formula, symmetry, method, remark, Sc5InN6–Al5InN6 mixing energy (C2/m endmembers as reference) [meV atom⁻¹]
Sc2Al3InN6, "C2/m, no. 12", GGA-PBEsol, doubtful: the cell and its end members may not have kept one structure, 138.3